Simulation summary

orthorhombic Os2YLaGe2Si4 (Amm2) | r²SCAN | density of states within about 0.2 eV of the Fermi energy: 0.362 states/eV per atom
tetragonal ordered Ta0.2Nb0.8 (I4/mmm) | rev-vdW-DF2 | density of states within about 0.2 eV of the Fermi energy: 1.479 states/eV per atom
hexagonal CuAgV4C2 (P-6m2) | HISS | density of states within about 0.2 eV of the Fermi energy: 0.582 states/eV per atom
orthorhombic RuTi2 (Cmcm) | PBEsol | density of states within about 0.2 eV of the Fermi energy: 0.795 states/eV per atom | orientationally averaged ρλ figure of merit: 10.67 10⁻¹⁶ Ω m² | E − E(P4/mmm): -28.27 meV per atom